Calculated properties

PET-OMAD-S (machine-learned potential) gives Sr₂MgCu in #99 an average volume per atom of 30.4 Å3/atom.